DFT results

Calculations on NiPt6Cu in C2/m with r2SCAN meta-GGA yield a Cu NQCC (absolute value) of 3.79 MHz and a maximum copper nuclear quadrupole resonance (NQR) frequency of 1.97 MHz. With r2SCAN meta-GGA, we obtain for NaPb2GaO6 in R3 a Ga NQCC (absolute value) of 3.55 MHz and a maximum gallium nuclear quadrupole resonance (NQR) frequency of 1.78 MHz. Calculations on TaNi9Ge2 in P4/mmm with r2SCAN meta-GGA yield a Ge NQCC (absolute value) of 3.60 MHz and a maximum germanium nuclear quadrupole resonance (NQR) frequency of 0.600 MHz. Calculations on Ca$_2$Rh$_5$Ga$_2$Si in #127 with r2SCAN meta-GGA yield a Ga NQCC (absolute value) of 6.52 MHz, a maximum gallium nuclear quadrupole resonance (NQR) frequency of 3.49 MHz, a principal EFG component V$_{zz}$ at the Si site of 2.59 ×10²¹ V/m² and a η$_Q$(Si) of 0.00. Calculations on HfTiAs$_2$ in #187 with r2SCAN meta-GGA yield a Ti NQCC (absolute value) of 11.7 MHz and a maximum titanium nuclear quadrupole resonance (NQR) frequency of 2.50 MHz. Calculations on CoNi$_2$Cu in #123 with r2SCAN meta-GGA yield a Ni NQCC (absolute value) of 0.691 MHz, a maximum nickel nuclear quadrupole resonance (NQR) frequency of 0.346 MHz, a principal EFG component V$_{zz}$ at the Cu site of 0.48 ×10²¹ V/m², a η$_Q$(Cu) of 0.00, a Cu NQCC (absolute value) of 2.53 MHz and a maximum copper nuclear quadrupole resonance (NQR) frequency of 1.27 MHz. Calculations on CaMnOS in #36 with r2SCAN meta-GGA yield a Mn NQCC (absolute value) of 55.7 MHz, a maximum manganese nuclear quadrupole resonance (NQR) frequency of 16.0 MHz, a principal EFG component V$_{zz}$ at the O site of 2.39 ×10²¹ V/m², a η$_Q$(O) of 0.69, an O NQCC (absolute value) of 1.48 MHz and a maximum oxygen nuclear quadrupole resonance (NQR) frequency of 0.411 MHz. Calculations on K$_3$ScSb$_2$ in #72 with r2SCAN+rVV10 yield a Sb NQCC (absolute value) of 78.6 MHz and a maximum antimony nuclear quadrupole resonance (NQR) frequency of 23.3 MHz.